transition-state theory on r2SCAN+rVV10 with PBEsol's prefactor run on a single Co adatom at a B step (with a triangular microfacet) of Ti(0001) (remark: this method missed its lab check on barriers; the prefactor is assumed, and may be tenfold off) finished: frequency per pathway of exchange descent at the step edge at 25 °C = 1.4e+09 s⁻¹, frequency per pathway of exchange descent at the step edge at 100 °C = 6.6e+09 s⁻¹, frequency per pathway of exchange descent at the step edge at 250 °C = 3.8e+10 s⁻¹, frequency per pathway of exchange descent at the step edge at 400 °C = 1e+11 s⁻¹
r2SCAN+rVV10 run on shorted capacitor of polar (Pca21) Hf0.5Zr0.5O2 (001) on Ti-ended TiN(111) and under Au(111), 8 cation planes thick, ordered alloy, rock-salt TiN and fcc Au strained to fit the film, abrupt single-domain model, polarization counted from cubic fluorite, polarized toward the top interface, planes counted from the interface that the polarization points away from (remark: not checked against measurements; an electrode reconstructed) finished: N(EF) in cation plane 1 = 0.14 per eV per cation, N(EF) in cation plane 2 = 0.0048 per eV per cation, N(EF) in cation plane 3 = 0.00037 per eV per cation, N(EF) in cation plane 4 = 3.3e-05 per eV per cation, N(EF) in cation plane 5 = 3.8e-05 per eV per cation, N(EF) in cation plane 6 = 0.00045 per eV per cation
r2SCAN run on Ta5N6 in P63/mcm, Ca on Ta's site, the lowest of the inequivalent sites finished: q_Bader(Ca) = 1.37 e, local magnetic moment on Ca = 0 μB, relaxation volume ΔV_rel = 5.1 Å^3, shortest Ca-N interatomic distance = 2.24 Å
r2SCAN ΔSCF run on Al₂O₃ (amorphous) contacted on both sides by TaN(001), Al atom (bonded to 5 O at 1.84 to 2.15 Å and 1 N at 2.00 Å; 1.9 Å into the amorphous Al2O3 from the electrode's outer plane) in a stack (remark: atoms' shifts narrowly missed their lab check; one small model of the interface; the stack has a lower, rebuilt form; the shift's zero is unsure by a few tenths of an eV; the frozen core made Al's shifts 12% off in test molecules) finished: Al 2p BE shift (reference: mean peak position in amorphous Al₂O₃, 3–5.5 Å from the metal) = -0.89 eV
HSE06-D3(BJ)//r2SCAN+rVV10 with a ωB97M-V cluster correction run on amorphous SiO₂ surface with a coverage of 4.1 OH/nm², etch step (*O)SiF3 + Cl2(g) → *OCl + SiClF3(g) (Cl2 breaking the last Si-O back bond; once the site has reacted with 2 HF), initial d(Si-F) = 1.56, 1.57, 1.57 Å and d(Si-O) = 1.60 Å at the reacting Si, 1.60 Å bond broken, cell area 1.45 nm² (remark: not checked against measurements; one patch of a glass that a learned potential made; one site of one small amorphous model; the surface is metastable, as it has a lower form) finished: pre-reaction adsorption energy (negative = favorable) = -0.27 eV, reaction energy from separated reactants to separated products = 1.54 eV, final-state energy relative to the separated reactants (products still adsorbed) = 1.32 eV, desorption energy E_des of the volatile product = 0.22 eV
r2SCAN run on interstitial C at the asymmetric 35.4° grain boundary (1 -4 1)/(-11 -4 5) (Σ27) in fcc Ir, site ranked 134 of 148 from the most stable by a learned potential, 1.06 solute atoms per nm² finished: nearest-neighbor C-Ir distance (shortest) = 1.99 Å, Bader charge on the carbon solute = -0.66 e, carbon solute atomic volume from Voronoi tessellation = 8.5 Å^3
DLPNO-CCSD(T)/CBS//B3LYP-D4 plus ωB97M-V/SMD solvation run on hydrolysis of the Si–O bond in the SiO₂ cluster model SiF₃-OSi(OH)₃ by H2O in aqueous solution, associative route in pure H₂O, 2 explicit waters in addition to the reactants (remark: this method missed its lab check) finished: reactant-complex free energy at 25 °C, referenced to the free reactants = 14.9 kJ mol⁻¹, activation free energy from the separated reactants to the first transition state (Si–O bond formation) at 25 °C = 29.6 kJ mol⁻¹, ΔG of the first intermediate (adduct) vs. separated reactants at 25 °C = 12.9 kJ mol⁻¹, G_rel of the 2nd TS (H transfer, 25 °C, reference: reactants at infinite separation) = 25.5 kJ mol⁻¹, Gibbs free energy of the second intermediate (adduct) relative to the separated reactants at 25 °C = 25.9 kJ mol⁻¹, free energy of the third activated complex (H transfer) relative to the sum of the individual reactant free energies at 25 °C = 42.2 kJ mol⁻¹
CCSD(T)//ωB97X-D3(BJ) run on gas-phase dissociative electron attachment e⁻ + TeMePh → TeMe + Ph⁻ (remark: not checked against measurements) finished: minimum energy thermochemically required for the reaction at 0 K = 1.58 eV